DFT results

tetragonal Co8Ni (I4/mmm, no. 139) was studied in r2SCAN+rVV10, where its mass density equals 9.14 g/cm^3, its E_compound − E_competing phases equals 19 meV/atom, its cohesive energy of the solid equals 4.97 eV per atom and its D(EF) equals 0.76 per eV per atom.
hexagonal ScNbN2 (P63/mmc, no. 194) was studied in r2SCAN+rVV10, where its mass density equals 6.41 g/cm^3, its E_compound − E_competing phases equals -111 meV/atom and its cohesive energy of the solid equals 7.10 eV per atom.
orthorhombic Mn5Ga (Cmmm, no. 65) was studied in r2SCAN, where its mass density equals 6.51 g/cm^3, its E_compound − E_competing phases equals 16 meV/atom, its cohesive energy of the solid equals 3.26 eV per atom and its D(EF) equals 0.51 per eV per atom.
orthorhombic HfPtGa (Pnma, no. 62) was studied in r2SCAN, where its mass density equals 14.21 g/cm^3, its E_compound − E_competing phases equals 64 meV/atom, its cohesive energy of the solid equals 5.94 eV per atom and its D(EF) equals 0.46 per eV per atom.